r2SCAN predicts that a Ga atom (bonded to 4 O; 3.43 Å from the defect) at interstitial H (charge -1; as H on metal; nearest metals Ga at 1.5 Å, Ga at 2.5 Å, Zn at 2.8 Å, Ga at 3.3 Å and Ga at 3.4 Å) in low-density amorphous InGaZnO4 (5.53 g/cm³) (remark: not checked against measurements; a learned potential made the glass; usually not the lowest form at this charge; includes a lasting rearrangement of the glass; without the cell's charged background, about 0.2 eV higher per unit of positive charge; with the core hole its sign may differ) has an initial-state gallium 1s core-electron binding energy minus its mean value in the film without defects of 0.30 eV and a Ga 1s binding energy shift in the initial-state approximation, relative to the same atom without the defect of -0.01 eV.